{"formula": "NbS", "sg": "P63/mmc, hexagonal", "case": "wurtzite input cell", "xc": "LDA", "remark": "doubtful", "electronic density of states near the Fermi level (within about 0.2 eV) [states/eV per atom]": 1.054}
{"formula": "Ti2Se3Te", "sg": "P3m1", "case": "on the lattice of Mo2Se3Te", "xc": "rev-vdW-DF2", "electronic density of states near the Fermi level (within about 0.2 eV) [states/eV per atom]": 0.687}
{"formula": "CoTa", "sg": "Pm-3m, cubic", "xc": "r²SCAN", "remark": "not the ground state", "electronic density of states near the Fermi level (within about 0.2 eV) [states/eV per atom]": 0.308, "⟨v_F⟩ [10⁵ m/s]": 4.731, "spin polarization ratio near the Fermi energy [%]": 35.84, "largest on-site spin moment [μ_B]": 1.669}
{"formula": "Ge4SiC", "sg": "P3m1", "xc": "HSE06", "electronic density of states near the Fermi level (within about 0.2 eV) [states/eV per atom]": 0.063}
{"formula": "Sc4SnSbTe2", "sg": "P2/m, monoclinic", "xc": "PBEsol", "electronic density of states near the Fermi level (within about 0.2 eV) [states/eV per atom]": 0.344}
{"formula": "A15 V3Si", "sg": "Pm-3n", "xc": "TM", "electronic density of states near the Fermi level (within about 0.2 eV) [states/eV per atom]": 1.505}
{"formula": "Hf3NbCN3", "sg": "Amm2, orthorhombic", "xc": "r²SCAN", "electronic density of states near the Fermi level (within about 0.2 eV) [states/eV per atom]": 0.290}
{"formula": "Au5Sn", "sg": "C2/m, monoclinic", "xc": "r²SCAN", "electronic density of states near the Fermi level (within about 0.2 eV) [states/eV per atom]": 0.272}
{"formula": "InCu2Sb", "sg": "P4/mmm, tetragonal", "xc": "r²SCAN", "electronic density of states near the Fermi level (within about 0.2 eV) [states/eV per atom]": 0.427, "⟨v_F⟩ [10⁵ m/s]": 9.805}
{"formula": "MnCo4MgAl2", "sg": "Pmmm, orthorhombic", "xc": "r2SCAN+rVV10", "remark": "doubtful", "electronic density of states near the Fermi level (within about 0.2 eV) [states/eV per atom]": 0.412, "spin polarization ratio near the Fermi energy [%]": 43.42, "largest on-site spin moment [μ_B]": 3.161}
{"formula": "CuS", "sg": "R3m, rhombohedral", "xc": "r²SCAN", "electronic density of states near the Fermi level (within about 0.2 eV) [states/eV per atom]": 0.770}
{"formula": "W2PtAl3", "sg": "R-3m, rhombohedral", "case": "cell parameters taken from Ta2PtAl3", "xc": "PBEsol", "electronic density of states near the Fermi level (within about 0.2 eV) [states/eV per atom]": 0.479}
{"formula": "Ta3W2Mo3", "sg": "Imm2, orthorhombic", "xc": "rMS-RPBEl", "electronic density of states near the Fermi level (within about 0.2 eV) [states/eV per atom]": 0.521}
{"formula": "BaZn2Si", "sg": "Pmmn, orthorhombic", "xc": "BEEF-vdW", "electronic density of states near the Fermi level (within about 0.2 eV) [states/eV per atom]": 0.405, "total-energy difference E − E_R3m [meV/atom]": -9.41}
{"formula": "RhMn3Ag2", "sg": "Pm, monoclinic", "xc": "r²SCAN", "electronic density of states near the Fermi level (within about 0.2 eV) [states/eV per atom]": 0.550, "spin polarization ratio near the Fermi energy [%]": -20.71, "largest on-site spin moment [μ_B]": 4.285}
{"formula": "MoP", "sg": "P-6m2", "case": "-2% biaxial strain in the (11-20) plane", "xc": "r2SCAN+D3(BJ)", "electronic density of states near the Fermi level (within about 0.2 eV) [states/eV per atom]": 0.373, "⟨v_F⟩ [10⁵ m/s]": 6.395, "strain energy [meV/atom]": 18.21, "mean in-plane normal stress in the tension-positive convention [GPa]": -10.31}
{"formula": "Na2Sc2As2O", "sg": "I4/mmm", "case": "+1.2% uniaxial strain along [001]", "xc": "v2-sregTM", "electronic density of states near the Fermi level (within about 0.2 eV) [states/eV per atom]": 0.082}
{"formula": "BaNbB4", "sg": "P6/mmm", "case": "on the lattice of CaNbB4", "xc": "TM", "electronic density of states near the Fermi level (within about 0.2 eV) [states/eV per atom]": 0.351}
{"formula": "TaN", "sg": "P-62m, hexagonal", "case": "+2% [1-100] uniaxial strain", "xc": "HSE06", "remark": "doubtful: the average over energy may be far from the value at the Fermi level itself, and can even change the other way", "electronic density of states near the Fermi level (within about 0.2 eV) [states/eV per atom]": 0.066}
{"formula": "PdPtGe", "sg": "P63mc, hexagonal", "xc": "PBEsol", "electronic density of states near the Fermi level (within about 0.2 eV) [states/eV per atom]": 0.343}
{"formula": "CoIrSi", "sg": "P63/mmc, hexagonal", "xc": "revTPSS", "electronic density of states near the Fermi level (within about 0.2 eV) [states/eV per atom]": 0.649}
{"formula": "Fe3Co2PtNi2", "sg": "Fmmm, orthorhombic", "xc": "HSE06", "remark": "doubtful: the cell isn't fully relaxed", "electronic density of states near the Fermi level (within about 0.2 eV) [states/eV per atom]": 0.261, "spin polarization ratio near the Fermi energy [%]": -30.30, "largest on-site spin moment [μ_B]": 3.459}
{"formula": "Cu5Al4", "sg": "I4/mmm", "case": "-2% uniaxial strain along [100]", "xc": "mBEEF", "electronic density of states near the Fermi level (within about 0.2 eV) [states/eV per atom]": 0.304}
{"formula": "InCuBi2O2S2", "sg": "P-4m2", "case": "on the lattice of LiCuBi2O2S2", "xc": "r2SCAN+rVV10", "electronic density of states near the Fermi level (within about 0.2 eV) [states/eV per atom]": 0.320}
{"formula": "V2P", "sg": "I4/mcm", "xc": "PBEsol", "electronic density of states near the Fermi level (within about 0.2 eV) [states/eV per atom]": 0.984}
{"formula": "Rh4Fe", "sg": "R-3m", "xc": "PBEsol", "remark": "doubtful", "electronic density of states near the Fermi level (within about 0.2 eV) [states/eV per atom]": 1.286}
{"formula": "La3YIn4", "sg": "P4/mmm, tetragonal", "case": "+4.5% [100] uniaxial strain", "xc": "OFR2", "electronic density of states near the Fermi level (within about 0.2 eV) [states/eV per atom]": 0.583}
{"formula": "Ti3WC2N2", "sg": "R-3m, rhombohedral", "xc": "r²SCAN", "electronic density of states near the Fermi level (within about 0.2 eV) [states/eV per atom]": 0.388}
{"formula": "ReWS4", "sg": "R3m, rhombohedral", "xc": "r2SCAN+D3(BJ)", "remark": "doubtful: the average over energy may be far from the value at the Fermi level itself, and can even change the other way", "electronic density of states near the Fermi level (within about 0.2 eV) [states/eV per atom]": 0.655}
{"formula": "Nb4Co", "sg": "Ibam, orthorhombic", "case": "cell parameters taken from Zr4Co", "xc": "HLE17", "electronic density of states near the Fermi level (within about 0.2 eV) [states/eV per atom]": 1.730}
{"formula": "Ni2CoTaO6", "sg": "R3, rhombohedral", "xc": "OFR2", "electronic density of states near the Fermi level (within about 0.2 eV) [states/eV per atom]": 0.497, "spin polarization ratio near the Fermi energy [%]": -64.38, "largest on-site spin moment [μ_B]": 2.751}
{"formula": "ScYAsSb", "sg": "R3m, rhombohedral", "xc": "HSE06", "electronic density of states near the Fermi level (within about 0.2 eV) [states/eV per atom]": 0.108, "polycrystalline shear modulus in the Voigt-Reuss-Hill approximation [GPa]": 47.38, "polycrystalline Young's modulus (Hill) [GPa]": 117.7, "elastic stiffness c11 [GPa]": 133.8, "elastic stiffness c12 [GPa]": 39.96, "elastic stiffness c13 [GPa]": 52.55}